DFT results

PET-OMAD-S (machine-learned potential) run on CdZnSSe (space group Cm), neutral Zn_i defect, 36-atom supercell, referenced to the pure elements finished: defect formation energy = 1.87 eV
r2SCAN+D3(BJ) run on In3GaSe2S2 (space group P3m1), neutral Se vacancy (site 2 of 2), 32-atom cell, from the pure elements (remark: doubtful: it includes the strain energy of another functional's geometry) finished: defect formation energy = 2.34 eV
DFT (PBEsol) run on AgAl5S8 (space group F-43m), neutral V_S defect (next to 4 Al), 28-atom supercell, referenced to the pure elements (remark: doubtful: it includes the strain energy of another functional's geometry) finished: defect formation energy = 3.68 eV
WC run on SiGe (space group Cm), neutral V_Ge defect (site 1 of 6), 36-atom simulation cell, Ge-rich chemical potentials (remark: doubtful: it includes the strain energy of another functional's geometry) finished: defect formation energy = 2.73 eV
MACE-MPA-0 (machine-learned potential) run on NaCl, neutral V_Cl defect, 32-atom simulation cell, Na-rich chemical potentials finished: defect formation energy = -0.16 eV
DFT (PBEsol) run on ThOSe (space group P4/nmm), neutral Se vacancy, 24-atom cell, from the pure elements finished: defect formation energy = 3.87 eV
vdW-DF-cx run on TaWMo2S8 (space group Pmm2), neutral Ta_Mo defect (site 1 of 2), 24-atom supercell, referenced to the pure elements (remark: doubtful: it includes the strain energy of another functional's geometry) finished: defect formation energy = -0.43 eV
DFT (PBE) run on HfZrCN (space group P4/mmm), neutral V_N defect, 32-atom supercell, referenced to the pure elements (remark: doubtful: it includes the strain energy of another functional's geometry) finished: defect formation energy = 4.00 eV
PET-OMAD-S (machine-learned potential) run on 1T-PtSe2 (space group P-3m1), neutral Se_i defect, (0001) biaxial strain ε = +2.4%, 27-atom cell, Se-rich limit (remark: doubtful: it includes the strain energy of another functional's geometry) finished: defect formation energy = 2.26 eV
PET-OMAD-S (machine-learned potential) run on Cd2SeTe (space group P-4m2), neutral Cd_Te defect, 32-atom supercell, referenced to the pure elements finished: defect formation energy = 2.27 eV
r2SCAN meta-GGA run on MgZnO2 (space group R3m), neutral O interstitial, 28-atom cell, from the pure elements finished: defect formation energy = 1.54 eV
MACE-MPA-0 (machine-learned potential) run on TaMoS4 (space group P-6m2), neutral S vacancy (next to 3 Mo), 24-atom cell, from the pure elements (remark: doubtful: it includes the strain energy of another functional's geometry) finished: defect formation energy = 2.51 eV
PET-OMat-S (machine-learned potential) run on Mg2Cd4ZnHgTe8 (space group Imm2), neutral V_Mg defect (site 1 of 2), 32-atom supercell, referenced to the pure elements finished: defect formation energy = 3.12 eV
DFT-LDA run on Y2Sc2InN5 (space group C2/m), neutral V_N defect (next to 1 In, 3 Sc and 2 Y), 30-atom supercell, referenced to the pure elements (remark: doubtful: it includes the strain energy of another functional's geometry) finished: defect formation energy = 3.75 eV
SevenNet-l3i5 (machine-learned potential) run on MgZn2O3 (space group Imm2), neutral Zn_Mg defect, in-plane biaxial strain of +1%, (100) orientation (pseudocubic {110}), 30-atom simulation cell, elemental phases as reference finished: defect formation energy = 2.34 eV
r2SCAN meta-GGA run on Te5Se7 (space group P1), neutral V_Se defect (site 5 of 7), 36-atom simulation cell, Se-rich chemical potentials (remark: doubtful: it includes the strain energy of another functional's geometry) finished: defect formation energy = 0.73 eV
PET-OMat-S (machine-learned potential) run on TiHfCN (space group R3m), neutral V_C defect, 28-atom supercell, referenced to the pure elements finished: defect formation energy = 1.52 eV
rev-vdW-DF2 run on GeBi2Se4 (space group R3m), neutral V_Bi defect (site 2 of 2), 28-atom supercell, referenced to the pure elements (remark: doubtful) finished: defect formation energy = 1.70 eV
revPBE run on ScGa2AlO6 (space group Cm), neutral O vacancy (next to 1 Ga), 30-atom cell, from the pure elements (remark: doubtful: it includes the strain energy of another functional's geometry) finished: defect formation energy = 4.46 eV
SevenNet-l3i5+D3(BJ) (machine-learned potential) run on HfO2 (space group P4_2/nmc), neutral V_Hf defect, (001) biaxial strain ε = +3%, 24-atom cell, O-rich limit finished: defect formation energy = 5.73 eV
vdW-DF-C09 run on Pt2SSe3 (space group Pm), neutral Se vacancy (site 3 of 3), 24-atom cell, from the pure elements (remark: doubtful: it includes the strain energy of another functional's geometry) finished: defect formation energy = 2.03 eV
DFT (PBEsol) run on tetragonal Zn2TiO4, neutral H_i defect, 28-atom supercell, referenced to the pure elements finished: defect formation energy = 1.06 eV
r2SCAN meta-GGA run on InGaAs2 (space group P1), neutral H interstitial, 24-atom cell, from the pure elements (remark: doubtful) finished: defect formation energy = 1.62 eV
DFT (PBEsol) run on AuCuO (space group Cmme), neutral Cu vacancy, 24-atom cell, from the pure elements finished: defect formation energy = 0.26 eV
LAK run on Mg3CdCu8 (space group P-4m2), neutral V_Mg defect (next to 12 Cu and 4 Mg), 24-atom supercell, referenced to the pure elements (remark: doubtful: it includes the strain energy of another functional's geometry) finished: defect formation energy = 1.43 eV
DFT (PBE) run on Sb4SeTe5 (space group P1), neutral Te_Sb defect (site 3 of 4), 30-atom supercell, referenced to the pure elements finished: defect formation energy = 0.95 eV
PET-OMat-S (machine-learned potential) run on ScInN2 (space group C2/m), neutral Sc_In defect, 32-atom supercell, referenced to the pure elements finished: defect formation energy = -4.54 eV
SCAN run on MnP-type PtSi, neutral V_Si defect, 32-atom simulation cell, Si-rich chemical potentials (remark: doubtful: it includes the strain energy of another functional's geometry) finished: defect formation energy = 0.80 eV
PET-OMat-S (machine-learned potential) run on ilmenite-type MgSnO3 (space group R-3), neutral V_Mg defect, 40-atom supercell, referenced to the pure elements finished: defect formation energy = 8.90 eV
PBE+D3 run on In4NPAs2 (space group P1), neutral O_i defect, 32-atom supercell, referenced to the pure elements (remark: doubtful: it includes the strain energy of another functional's geometry) finished: defect formation energy = -1.61 eV
PBE+D3(BJ) run on Sn4S7Se (space group Pm), neutral V_Sn defect (site 3 of 4), 24-atom supercell, referenced to the pure elements finished: defect formation energy = 4.21 eV
DFT-LDA run on 3R-MoSe2, neutral V_Mo defect, 36-atom simulation cell, Se-rich chemical potentials (remark: doubtful: it includes the strain energy of another functional's geometry) finished: defect formation energy = 3.92 eV